Calculated properties

PBEsol gives the α-quartz SiO2(0001) surface (space group P3_221) (thickness t = 5.5 Å) a mean nearest-neighbour distance of 1.578 Å, a z_max − z_min of the slab's atomic positions of 4.476 Å and a shortest nearest-neighbor distance of 1.525 Å.

PBE predicts that the InAlCO(11-20) surface (space group P3m1) (thickness t = 3.4 Å) has an electron affinity (EA) of 4.45 eV.

PBE+D3(BJ) gives neutral hydrogen in an interstitial position (H_{i}) in cubic AlN (space group F-43m) (54-atom host supercell, Al-rich regime) (remark: doubtful: it includes the strain energy of another functional's geometry) a defect formation enthalpy ΔH_f of 3.03 eV.

PBEsol gives neutral antisite lithium on the aluminum sublattice (Li_{Al}) in LiAlSi (space group P4/nmm) (supercell size: 24 atoms, reference: pure elements) (remark: doubtful) a defect formation enthalpy ΔH_f of -0.09 eV.

PBE gives the VS2(100) surface (space group P4_2/mnm) (thickness t = 8.5 Å) a vacuum work function of 5.66 eV.

PBEsol predicts that the L12 VPt3(111) surface (thickness t = 4.5 Å) has a vacuum work function of 5.55 eV.

PBEsol gives Hf2Zr4TiNbO16 (space group Imm2) an average bond length from Nb to its 6 closest atoms of 2.016 Å.

PBE gives a neutral Mo vacancy in Ti2Mo2CN (space group I-4m2) (30-atom cell) an average nearest-neighbor outward relaxation at the defect site of 0.004 Å and a largest displacement of a host atom of 0.091 Å.